O(2×2)/Ru(0001) surface with hcp-site O at 1/4 ML coverage, C atom (bonded to 3 H and C; 1.6 Å above the adsorbate-free surface's top heavy atom) of intact adsorbed C2H6, surface coverage 0.99 nm⁻²; r2SCAN ΔSCF on r2SCAN+rVV10 geometries; binding energy Eb of the carbon 1s level with respect to the Fermi energy after calibration to one experimental line 284.10 eV
CH3-terminated Si(111) (one CH3 per surface Si atom), surface C atom (bonded to 3 H and Si; level with the surface's top heavy atom; one of 9 alike); PBEsol ΔSCF on r2SCAN+rVV10 geometries; C 1s binding energy (referenced to the vacuum level, calibrated to one measured line) 288.10 eV
(-111)-oriented monoclinic HfO2 after surface hydroxylation (2.3 × 10¹⁴ terminal and 2.3 × 10¹⁴ bridging OH groups/cm²), C atom (in C13H17Hf; bonded to 3 H and Hf) of the adsorbed product of the step O-H* + Hf(MeCp)2Me(OMe) → O-Hf(MeCp)2Me* + MeOH, surface coverage 0.76 nm⁻²; PBEsol ΔSCF on r2SCAN+rVV10 geometries (remark: its lab check passed, but had no case like this; the product may have lower forms); BE(C 1s) relative to E_vac of the surface prior to adsorption (single-line experimental calibration) 288.13 eV
clean W(110), C atom (in C8H24N4Ta; bonded to 3 H and N; C-N 1.46 Å) of reacted Ta(NMe2)5 (split into C8H24N4Ta (on W) and C2H6N (on W)), surface coverage 0.88 nm⁻²; r2SCAN ΔSCF on r2SCAN+rVV10 geometries (remark: its lab check passed, but had no case like this; other products may be lower); binding energy Eb of the carbon 1s level with respect to the Fermi energy after calibration to one experimental line 285.58 eV
SiO2 (amorphous, 4.1 surface OH per nm²), C atom (in C6H14NSi; bonded to 2 H and 2 C; one of 2 alike) of the adsorbed product of the step O-H* + SiMe3(NC4H8) → O-SiMe2(NC4H8)* + CH4, surface coverage 0.69 nm⁻²; r2SCAN ΔSCF on r2SCAN+rVV10 geometries (remark: its lab check passed, but had no case like this; one small patch, and a learned potential made the glass; the surface is metastable, as it has a lower form; the product may have lower forms); BE(C 1s) relative to E_vac of the surface prior to adsorption (single-line experimental calibration) 290.31 eV
bare Mo(110), C atom (bonded to 2 O and C, and to Mo of the surface) of intact adsorbed CF3COOH, coverage 0.89 per nm²; r2SCAN ΔSCF on r2SCAN+rVV10 geometries (remark: its lab check passed, but had no case like this); binding energy Eb of the carbon 1s level with respect to the Fermi energy after calibration to one experimental line 286.65 eV
structurally distorted (100)-oriented cubic TaN with a bare surface, C atom (bonded to 3 F and C; one of 2 alike) of intact adsorbed hexafluoroacetylacetone (enol), surface coverage 0.65 nm⁻²; PBEsol ΔSCF on r2SCAN+rVV10 geometries (remark: its lab check passed, but had no case like this; the thin slab distorts; the surface is metastable, as it has a lower form; the slab is probably too thin, so it may be 0.4 eV off); binding energy Eb of the carbon 1s level with respect to the Fermi energy after calibration to one experimental line 291.99 eV
amorphous Al2O3 with 7.2 F per nm², C atom (bonded to 2 H and C, and to Al of the surface) of intact adsorbed AlEt3, coverage 0.90 per nm²; HSE06 ΔSCF on r2SCAN+rVV10 geometries (remark: its lab check passed, but had no case like this; one small patch, and a learned potential made the glass; the surface is metastable, as it has a lower form; partly dissociated, with a bond stretched by over 18%; a bond of the surface opens); BE(C 1s) relative to E_vac of the surface prior to adsorption (single-line experimental calibration) 290.46 eV